| Crystal | Space group | Case | Functional | Remark | Result |
|---|---|---|---|---|---|
| low-density a-InGaZnO4 model with ρ = 5.53 g·cm⁻³ | - | In atom (bonded to 5 O; 2.87 Å from the defect) at an O vacancy (charge +2; the missing O was bonded to 2 In and 1 Zn; nearest metals Zn at 2.8 Å, In at 2.9 Å, Zn at 3.2 Å, In at 3.3 Å and Ga at 3.6 Å) | LAK on r2SCAN geometries | such values missed their lab check, which had only other elements; a learned potential made the glass | ¹¹⁵In quadrupolar coupling constant C_Q 362 MHz |
| Pbcn Hf0.5Zr0.5O2 (100) slab in vacuum (6 cation layers) | - | indexed on a 4.9 × 5.7 × 5.2 Å cell, Hf and Zr in alternate planes, with 2 H2O taken up on each face per 30 Å² cell | r2SCAN+rVV10 | not checked against measurements | average surface M–O_3c bond length 2.11 Å; mean Bader charge qB of μ_3-O at the surface -1.33 e; average metal–OH bond length of surface μ_1-OH 2.01 Å; average Bader charge on surface OH species coordinated to 1 metal atom -0.68 e; mean metal–ligand bond length of surface OH species attached to 2 metal centres 2.12 Å; Bader group charge averaged over surface OH species with 2-fold cation coordination -0.67 e |
| α-Al2O3 | R-3c, #167 | Co interstitial, net spin 0 μB at charge -1 and 1 μB at charge -2 | HISS | a lower electronic state was found; one vibration describes it poorly; from an extrapolated curve; such values missed their lab check | Huang–Rhys factor in charge state -2, starting from the geometry of charge state -1 70 |
| amorphous indium zinc oxide with an atomic In:Zn ratio of 1:5 | - | Zn atom (neighbours O at 1.88, 1.88 and 1.94 Å; nearest metal Zn at 2.78 Å; 2.52 Å from the defect) at an O vacancy (charge +2; the missing O was bonded to 4 Zn; nearest metals Zn at 2.1 Å, Zn at 2.5 Å, Zn at 2.6 Å, Zn at 2.7 Å and Zn at 3.7 Å) | HSE06 ΔSCF on r2SCAN geometries | not checked against measurements; a learned potential made the glass; includes a lasting rearrangement of the glass; without the cell's charged background, about 0.2 eV higher per unit of positive charge | Zn 2p core-level shift (CLS) from the mean Zn binding energy in the pristine film 1.02 eV |
| amorphous HfO2 with 6.7 OH per nm² | - | reaction O-H* + Hf(OtBu)4 → O-Hf(OtBu)3* + tBuOH (Hf(OtBu)4 = tetrakis(tert-butoxo)hafnium) at a full inhibitor layer of butanethiol (bound by BuSH + OH* → C4H9S* + H2O; 3.3 per nm²), less one molecule per cell,, 1.19 nm² cell, gas at 10 Pa | transition-state theory on rev-vdW-DF2//r2SCAN+rVV10 | not checked against measurements; an unconfirmed saddle; crowded by its periodic images; one patch of a glass that a learned potential made; the separated products may be too high; with estimated vibrations | lg(r_net / s⁻¹) per site, competing pathways excluded, T = 150 °C -2.3; lg(r_net / s⁻¹) per site, competing pathways excluded, T = 250 °C -3.2; lg(r_net / s⁻¹) per site, competing pathways excluded, T = 350 °C -3.7 |
| amorphous gallium zinc oxide with an atomic Ga:Zn ratio of 1:1 | - | O atom (bonded to 4 Zn; 3.46 Å from the defect) at an O vacancy (charge 0; the missing O was bonded to 1 Ga and 3 Zn; nearest metals Zn at 1.5 Å, Ga at 1.7 Å, Zn at 1.8 Å, Zn at 2.5 Å and Ga at 3.3 Å) | LAK on r2SCAN geometries | such values missed their lab check; a learned potential made the glass | ¹⁷O quadrupolar coupling constant C_Q 1.69 MHz |
| reaction RuO(EtCp)* → Ru(EtCp)* + O* on Ru(10-15) | - | - | RPBE//rev-vdW-DF2 | - | activation energy from the adsorbed reactant 0.26 eV |
| a-SiO2 with 4.1 F/nm² | - | ligand transfer F* + AlCl(CH3)2 → Cl* + AlF(CH3)2, which hands Cl to a top Si atom (originally bonded to 3 O and 1 F), 1.45 nm² cell | rev-vdW-DF2//r2SCAN+rVV10 | not checked against measurements; one patch of a glass that a learned potential made | ΔE_ads before reaction (negative if bound) -0.65 eV; overall reaction energy, separated reactants to separated products 0.28 eV |
| gaseous TiMeCl | - | name: chloro(methyl)titanium | B2GP-PLYP-D3(BJ)//ωB97X-D3(BJ) | not checked against measurements; a ground state's spin is unsure; spin-contaminated | adiabatic electron affinity (AEA) 0.75 eV; vertical detachment energy of the anion 0.78 eV |
| RhAl | Pm-3m | C trapped at a vacancy of Al, C next to 1 Al and 4 Rh | RPBE on rescaled r2SCAN geometries | not checked against measurements | interstitial C–vacancy binding energy without zero-point correction (positive = attractive) 0.38 eV; zero-point-corrected vacancy binding energy E_bind of interstitial C (ZPE from r2SCAN, positive when binding is favorable) 0.41 eV |
| hexagonal OZn | P63mc, #186 | slip by 1/3[1-100] on the (0001) plane, in the glide set, with 2×10²⁰ free electrons per cm³ | HSE06 on r2SCAN geometries | not checked against measurements | unstable stacking-fault energy, relaxed only along the normal 1015 mJ/m²; generalized stacking fault energy (GSFE) at the end of the slip path, relaxed only normal to the fault plane 79.8 mJ/m² |
| SiN(CH3)2_ads on molybdenum (321) | - | - | r2SCAN+rVV10//rev-vdW-DF2 | the same calculation in rev-vdW-DF2 missed its lab check | formation energy relative to CH4(g), NH3(g), SiH4(g) and H2(g) -0.94 eV |
| bare NiSi(010) surface, indexed in Pnma with b as the shortest axis | - | HfCl4 adsorbed, 1.13 nm² cell | r2SCAN+rVV10 | includes a rearrangement of the surface; the slab has a lower form | d(Cl_ads–Si_surf), shortest 2.19 Å; d(Hf_ads–Si_surf), shortest 2.78 Å; d(Cl_ads–Ni_surf), shortest 2.28 Å; max. Δd/d0 of the molecule's Hf-Cl bonds on adsorption 15 %; total Bader charge of the adsorbed molecule -0.44 e |
| bare MgO(100) surface | - | etch step HBr(g) → Br (on 1 Mg) + H (on 1 O) (HBr splitting its H-Br bond, starting over Mg and O), 1.41 nm² cell | rev-vdW-DF2//r2SCAN+rVV10 | not checked against measurements | reaction energy relative to the separated reactants -1.27 eV |
| reaction [Co(H2O)6]³⁺ + NO3⁻ ⇌ [Co(NO3)(H2O)5]²⁺ + H2O in aqueous solution | - | ligand, in any protonation state: nitrate | r2SCAN-D4/SMD//B3LYP-D4 with no outer waters | the same calculation in ωB97M-V/SMD missed its lab check; the method's mean absolute error on like measurements is 8.8 log units | log10 of the stability constant at 25 °C 8.1 |
| D023 Al3Zr | - | (100) top surface, current along [010], single crystal with fully diffuse surfaces, D023 structure | r2SCAN + a Boltzmann size-effect model | not checked against measurements; its bulk resistivity comes from a calculation that missed its lab check | thin-film resistivity at 295 K and 5 nm thickness 22.0 μΩ·cm; thin-film resistivity at 295 K and 10 nm thickness 15.9 μΩ·cm; thin-film resistivity at 295 K and 20 nm thickness 12.3 μΩ·cm |
| bare Ge(001)-2×1 surface | - | reaction Si3H8(g) → Si2H5* + SiH3* (dissociative adsorption; the two halves go to facing atoms of two dimer rows) at whichever two nearby dimer atoms give the lowest path (bare Ge and bare Ge), 2.56 nm² cell | r2SCAN+rVV10 | this method missed its lab check on barriers | surface reaction barrier from the adsorbed reactant, E_act 0.53 eV; transition state energy with respect to the isolated reactants -0.14 eV; reverse activation energy 1.49 eV; maximum uphill energy along the reaction pathway, from any state to any later one 0.53 eV |
| reaction 3 Mo(C6H6)2(g) + 6 SiH2I2(g) → Mo3Si(s) + 6 C6H6(g) + SiI4(g) + 4 SiI2(g) + 6 H2(g) | - | - | ωB97M-V with measured sublimation enthalpies and rev-vdW-DF2's formation energy of the solid | this method missed its lab check | ΔH_rxn(298 K) -2.12 eV |
| diamond cubic Si | Fd-3m | interstitial Ru, charge -1, spin 1/2, about D2d symmetry, nucleus: Si with 4 Si at 2.35 to 2.36 Å, 4.51 Å from the atom with the most spin, mean of 8 alike | DFT-HSE06 | - | spin density integrated over the atom's Voronoi cell 0.009 electrons; local s-channel spin population (PAW-sphere projection) 0.002 electrons; Np↑ − Np↓ in the atom's PAW sphere 0.004 electrons |
| InP | - | substitutional Ir on the In site, net spin 0 μB at charge +2 and 1 μB at charge +1 | DD-r2SCAN | such values missed their lab check | Franck–Condon energy EFC in final charge state +2, from the ground-state geometry of initial charge state +1 0.17 eV; Huang–Rhys factor in charge state +2, starting from the geometry of charge state +1 10; effective mode energy in charge state +2, one-dimensional +2/+1 configuration coordinate 15 meV; Franck–Condon energy EFC in final charge state +1, from the ground-state geometry of initial charge state +2 0.18 eV; Huang–Rhys factor in charge state +1, starting from the geometry of charge state +2 10; effective mode energy in charge state +1, one-dimensional +2/+1 configuration coordinate 15 meV |
| a-InGaZnO (In:Ga:Zn = 1:3:2) | - | Zn atom (bonded to 4 O; 2.93 Å from the defect) at interstitial H (charge +1; as a hydroxyl; nearest metals Ga at 2.4 Å, Zn at 2.5 Å, Zn at 2.8 Å, Zn at 2.9 Å and Zn at 2.9 Å) | LAK on r2SCAN geometries | such values missed their lab check; a learned potential made the glass | nuclear quadrupole coupling constant C_Q of ⁶⁷Zn -18.0 MHz |
| fragmentation of gaseous Ti(NH3) into Ti⁻ and NH3 upon electron attachment | - | - | PBE0-D3(BJ)//ωB97X-D3(BJ) | not checked against measurements | 0 K thermochemical threshold energy 0.40 eV |
| gas-phase dissociation Hthd → (CH3)3CC(OH)CHCO + tBu | - | parent molecule: 2,2,6,6-tetramethyl-3,5-heptanedione (enol) | r2SCAN-D4//ωB97X-D3(BJ) | not checked against measurements | bond dissociation energy D_0 3.23 eV |
| a-InGaZnO (In:Ga:Zn = 2:1:2) | - | H atom (of a hydroxyl; nearest O at 1.005 and 1.58 Å; its O has In at 2.12 Å (which has 6 O), Zn at 2.15 Å (5 O), In at 2.34 Å (6 O)) at interstitial H (charge +1; as a hydroxyl; nearest metals In at 2.5 Å, In at 2.7 Å, In at 2.8 Å, Zn at 2.8 Å and In at 2.9 Å) | DFT-r2SCAN | such values missed their lab check, which had only other elements; a learned potential made the glass; includes a lasting rearrangement of the glass | ²H C_Q 0.178 MHz; electric field gradient asymmetry parameter 0.04 |
| slab model of the monoclinic ZrO2 (111) surface (P21/c, free-standing, 5 cation layers) | - | at -1.5% biaxial strain, bare | r2SCAN+rVV10 | not checked against measurements | bulk stress σxx at the same strain (x along the 7.22 Å in-plane cell edge, tension positive) -5.99 GPa; in-plane stress perpendicular to the 7.22 Å cell edge in the bulk crystal at the same strain (tensile positive) -3.68 GPa; absolute in-plane shear stress of the equally strained bulk along the 7.22 Å lattice vector 1.04 GPa; surface stress component parallel to the 7.22 Å lattice vector (positive = tensile) 4.61 N/m; surface stress component perpendicular to the 7.22 Å axis (positive in tension) 1.32 N/m; unsigned shear surface stress along the cell's 7.22 Å side 1.70 N/m |
| Mg_Al in IrAl(110) (Al/Ir-terminated, site depth 4.4 Å) | - | - | BEEF-vdW on rescaled rev-vdW-DF2 geometries | the same calculation in rev-vdW-DF2 missed its lab check on pure metals | E_f(Mg_Al) with respect to solid Mg and Al 0.77 eV |
| (0001) surface of GaN with three quarters of the topmost gallium atoms capped by OH and the remainder by H2O | - | etch step *Ga + *OH + HF(g) + H2O(g) → *Ga-F + H2O(g) + H2O(g) (HF turning OH into H2O, with H2O as the proton's relay), 1.05 nm² cell | rev-vdW-DF2//r2SCAN+rVV10 | not checked against measurements; other bonds change too; the polar slab has an unscreened field; the surface is metastable, as it has a lower form | combined adsorption energy of the two reactant molecules before reaction (negative = exothermic) -1.31 eV |
| reaction Hf(N(CH3)2)2(NH3)* → Hf(N(CH3)2)(NH3)* + N(CH3)2* on Hf/N-terminated HfN(100) | - | - | harmonic transition-state theory on RPBE//rev-vdW-DF2 | the program warned about an electronic state; a lower minimum than the products' lies just after the saddle | log10 of the reverse rate coefficient in s⁻¹ per surface site at 300 °C, for unit coverages of the reacting species 5.8 |
| ZrCp(NMe2)3 adsorbed on bare AlN(10-10) | - | coverage 0.59 per nm², reacted: split into ZrC9H17N2 (on Al and N) and C2H6N (on Al), 1 Zr-N bond opened | r2SCAN+rVV10 | not checked against measurements; other products may be lower | adsorption energy with surface reaction, referenced to the gas-phase molecule (exothermic negative) -5.29 eV |
| amorphous indium gallium oxide with an atomic In:Ga ratio of 1:1 | - | In atom (bonded to 5 O at 2.09 to 2.23 Å), defect-free, quenched sample 3 | DFT-r2SCAN | such values missed their lab check, which had only other elements; a learned potential made the glass | ¹¹⁵In quadrupolar coupling constant C_Q 206 MHz; electric field gradient asymmetry parameter 0.60 |
| the Σ7 (21-30)[0001] symmetric tilt grain boundary in hcp Hf | - | - | r2SCAN + Landauer transport | this method missed its lab check | areal resistance 3.13 fΩ m²; mean electron reflectance 61.8 %; Landauer conductance per unit area 0.1974 ×10¹⁵ S/m² |
| cubic AlRu | Pm-3m, #221 | freestanding 1.9-nm-thick (110)-oriented thin film, 9 atomic layers, with 7.9 N atoms/nm² adsorbed in an ordered layer on the top face, 300 K, current along [1-10] | PBEsol on rescaled r2SCAN geometries | not checked against measurements; for the clean film: functionals differ widely on its moments | ballistic conductance normalized to the clean-film value in the same crystallographic direction 0.773 |